Computed values

1. HfZrC (P3m1): DFT (PBEsol) elastic tensor component C13 56.76 GPa, elastic tensor component C33 242.6 GPa, elastic tensor component C44 26.06 GPa, isotropic Poisson ratio (VRH) 0.298, polycrystalline P-wave velocity 4.750 km s⁻¹, polycrystalline shear wave velocity 2.548 km s⁻¹
2. Ru4Co (R-3m): DFT (PBEsol) elastic tensor component C13 137.8 GPa, elastic tensor component C33 623.4 GPa, elastic tensor component C44 159.0 GPa, maximum atom-resolved spin moment 1.222 μB, isotropic Poisson ratio (VRH) 0.250, polycrystalline P-wave velocity 6.766 km s⁻¹
3. KNaCdSnS4 (I-4): DFT (PBEsol) elastic tensor component C13 20.89 GPa, elastic tensor component C33 20.83 GPa, elastic tensor component C44 12.17 GPa, isotropic Poisson ratio (VRH) 0.333, polycrystalline P-wave velocity 3.449 km s⁻¹, polycrystalline shear wave velocity 1.727 km s⁻¹
4. tetragonal MgMnCu2S4 (I-42m): DFT (PBEsol) elastic tensor component C13 71.12 GPa, elastic tensor component C33 95.54 GPa, elastic tensor component C44 17.89 GPa, maximum atom-resolved spin moment 2.927 μB, isotropic Poisson ratio (VRH) 0.410, polycrystalline P-wave velocity 5.158 km s⁻¹
5. tetragonal HfAgZn (I4mm): DFT (PBEsol) elastic tensor component C13 113.8 GPa, elastic tensor component C33 141.0 GPa, elastic tensor component C44 76.99 GPa, isotropic Poisson ratio (VRH) 0.366
6. Co4Pt3Pd (P4/mmm): DFT (PBEsol) elastic tensor component C13 178.1 GPa, elastic tensor component C33 335.6 GPa, elastic tensor component C44 148.8 GPa, maximum atom-resolved spin moment 1.886 μB, isotropic Poisson ratio (VRH) 0.285
7. hexagonal Mn3CdGe2 (P6/mmm): DFT (PBEsol) elastic tensor component C13 90.96 GPa, elastic tensor component C33 213.1 GPa, elastic tensor component C44 69.64 GPa, maximum atom-resolved spin moment 2.343 μB, isotropic Poisson ratio (VRH) 0.264, polycrystalline P-wave velocity 5.148 km s⁻¹
8. tetragonal GaAl2P2As (I-4m2): DFT-LDA elastic tensor component C13 64.30 GPa, elastic tensor component C33 128.3 GPa, elastic tensor component C44 59.56 GPa, isotropic Poisson ratio (VRH) 0.270, HV (empirical estimate) 7.044 GPa
9. tetragonal Co3Ni4Cu (P4mm): r2SCAN meta-GGA elastic tensor component C13 161.0 GPa, elastic tensor component C33 283.4 GPa, elastic tensor component C44 135.6 GPa, maximum atom-resolved spin moment 1.978 μB, isotropic Poisson ratio (VRH) 0.301
10. rhombohedral Ti2SnN (R3m): DFT (PBEsol) elastic tensor component C13 108.0 GPa, elastic tensor component C33 281.6 GPa, elastic tensor component C44 94.09 GPa, isotropic Poisson ratio (VRH) 0.278, polycrystalline P-wave velocity 6.290 km s⁻¹, polycrystalline shear wave velocity 3.487 km s⁻¹
11. rhombohedral Fe2Ir3 (R-3m): DFT (PBEsol) elastic tensor component C13 130.4 GPa, elastic tensor component C33 558.9 GPa, elastic tensor component C44 150.1 GPa, maximum atom-resolved spin moment 2.337 μB, isotropic Poisson ratio (VRH) 0.237, polycrystalline P-wave velocity 5.443 km s⁻¹
12. trigonal BaBe2ZnB2O6F2 (P-3): DFT (PBEsol) elastic tensor component C13 48.59 GPa, elastic tensor component C33 98.66 GPa, elastic tensor component C44 41.18 GPa, isotropic Poisson ratio (VRH) 0.251
13. rhombohedral NaLaTl2I6 (R3): DFT (PBEsol) elastic tensor component C13 11.30 GPa, elastic tensor component C33 14.29 GPa, elastic tensor component C44 4.63 GPa, isotropic Poisson ratio (VRH) 0.389
14. tetragonal Hf2PdCu (P4/mmm): DFT (PBEsol) elastic tensor component C13 136.6 GPa, elastic tensor component C33 184.3 GPa, elastic tensor component C44 50.79 GPa, isotropic Poisson ratio (VRH) 0.385, polycrystalline P-wave velocity 4.006 km s⁻¹, polycrystalline shear wave velocity 1.735 km s⁻¹
15. Hf2GaC (R-3m): DFT (PBEsol) elastic tensor component C13 76.54 GPa, elastic tensor component C33 251.0 GPa, elastic tensor component C44 94.73 GPa, isotropic Poisson ratio (VRH) 0.222, polycrystalline P-wave velocity 4.938 km s⁻¹, polycrystalline shear wave velocity 2.952 km s⁻¹
16. rhombohedral Ti3CrN4 (R-3m): DFT (PBEsol) elastic tensor component C13 186.2 GPa, elastic tensor component C33 481.0 GPa, elastic tensor component C44 219.1 GPa, maximum atom-resolved spin moment 1.939 μB, isotropic Poisson ratio (VRH) 0.233, polycrystalline P-wave velocity 9.799 km s⁻¹